DFT results

Within an independent-particle absorption spectrum (r2SCAN, shifted to HSE06's gap), BaYAgS3 in C2/m is found to have an ε∞ (IPA) of 5.77, a static birefringence Δn (IPA) of 0.023, an independent-particle refractive index in the long-wavelength limit of 2.40, a spread in the absorption edge across light polarizations of 0.94 eV and a calculated energy of the absorption threshold above the fundamental gap of 0.77 eV. Sr2ZrTiO6 in P4/mmm was studied in r2SCAN with independent particles and HSE06's gap, where its ε∞ (IPA) equals 4.32, its Abbe number Vd equals 25.2, its spread in the absorption edge across light polarizations equals 0.38 eV, its maximum theoretical power conversion efficiency (PCE) of a solar absorber layer 500 nm thick equals 0.1 % and its absorption coefficient at 589 nm equals 0.00 per μm. Ga4Se3S in P3m1 was studied in r2SCAN with independent particles and vdW-DF-cx's gap, where its ε∞ (IPA) equals 8.27 and its spread in the absorption edge across light polarizations equals 1.00 eV. Within r2SCAN+rVV10 with independent particles and HSE06's gap, KHgScS3 in P21/m (gap: HSE06, wavelength: 589, thickness: 500) is found to have an ε∞ (IPA) of 5.42. Within r2SCAN with independent particles and HSE06's gap, BiScKr2F6 in Fm-3m (gap: HSE06, wavelength: 193, thickness: 500) is found to have an ε∞ (IPA) of 2.78. Within r2SCAN with independent particles and HSE06's gap, Ba3Nb6Si4O26 in P-62m is found to have an ε∞ (IPA) of 4.02, an Abbe number Vd of 22.2, a spread in the absorption edge across light polarizations of 0.33 eV and an absorption coefficient at 589 nm of 0.00 per μm. ThTiBr8 in P-43m was studied in r2SCAN+rVV10 with independent particles and HSE06's gap, where its ε∞ (IPA) equals 3.20, its Abbe number Vd equals 14.9, its spread in the absorption edge across light polarizations equals 0.00 eV, its maximum theoretical power conversion efficiency (PCE) of a solar absorber layer 500 nm thick equals 0.4 % and its absorption coefficient at 589 nm equals 0.00 per μm. Within r2SCAN+rVV10 with independent particles and HSE06's gap, Ca2CuZn2P3 in P63/mmc is found to have an ε∞ (IPA) of 9.64, a spread in the absorption edge across light polarizations of 0.49 eV and an absorption coefficient at 589 nm of 0.38 per μm. KCa4Ta3S12 in I-42d was studied in r2SCAN with independent particles and HSE06's gap, where its ε∞ (IPA) equals 4.88, its Abbe number Vd equals 11.0, its spread in the absorption edge across light polarizations equals 0.07 eV and its absorption coefficient at 589 nm equals 0.00 per μm. Within r2SCAN with independent particles and vdW-DF-cx's gap, BaHgSe2 in Cmc21 is found to have an ε∞ (IPA) of 8.90 and a spread in the absorption edge across light polarizations of 0.41 eV. Within r2SCAN with independent particles and optB86b-vdW's gap, Bi(NH2)Se in Immm is found to have an ε∞ (IPA) of 19.20. Within an independent-particle absorption spectrum (r2SCAN, shifted to HSE06's gap), behierite (TaBO4) is found to have an ε∞ (IPA) of 4.39, a static birefringence Δn (IPA) of 0.061, an independent-particle refractive index in the long-wavelength limit of 2.09, an optical birefringence at λ = 589 nm (provided ħω is below the direct bandgap) of 0.059, an index of refraction at λ = 589 nm (if hν is below the direct bandgap) of 2.13 and a spread in the absorption edge across light polarizations of 0.17 eV.